Computed values

* Cs2N3I (P4/mbm): r2SCAN cell volume per atom 31 Å³/atom